Calculations on Pd2Tl3 (P-3m1, trigonal) with vdW-DF yield a cell volume per atom of 25.3 Å³ per atom.
Calculations on Na3Ca3AsSb2 (P-62m, hexagonal) with MS1 yield a cell volume per atom of 28.0 Å³ per atom.